Within r²SCAN+rVV10, Me2AlCl on Si(111) whose top Si atoms each carry one F (molecularly adsorbed at 0.87 per nm²) (remark: an idealized termination; at best metastable, as a reacted form is lower in r2SCAN+rVV10) is found to have an adsorption-induced vacuum level shift of -0.01 eV.
Si2H6 adsorbed on bare α-Al2O3(0001) (coverage 0.73 per nm², intact) was studied in r²SCAN+rVV10 (remark: at best metastable, as a reacted form is lower in r2SCAN+rVV10), where its adsorption-induced vacuum level shift equals -0.45 eV.